Calculated properties

| Formula | Space group | Method | Result |
|---|---|---|---|
| ordered In$_{0.5}$Al$_{0.5}$F$_{3}$ | R$\bar{3}$, no. 148 | DFT-r2SCAN | density 4.26 g/cm³; energy above competing phases 0 meV/atom; cohesive energy 4.75 eV/atom |
| lithium magnesium fluoride (LiMgF$_{3}$) | R$\bar{3}$, no. 148 | DFT-r2SCAN | density 2.92 g/cm³; cohesive energy 4.72 eV/atom |